Computed values

PBEsol predicts that Si: the Si(001) surface with 1 Al, 2 O and 1 H added, structure 709ccd has an energy change from the start of -0.01 eV.